Computed values

r2SCAN meta-GGA run on CoNiSi2 (P21) finished: density of states within about 0.4 eV of the Fermi level = 0.344 states/eV per atom
DFT (PBEsol) run on monoclinic Ta2Al3 (C2/m) finished: formation energy = -0.22 eV/atom; vs measured: Ta2Al3 (phase not stated): formation enthalpy = -94.6 kJ/mol, or -0.196 eV/atom (298 K, Knudsen effusion mass spectrometry)
rSCAN run on tetragonal ordered Si0.5Ge0.5S2 (I-4), 1/1 superlattice finished: volume = 23.1 Å³/atom
RPA@r²SCAN run on LiIr2Si (Fm-3m) finished: formation energy = -0.66 eV/atom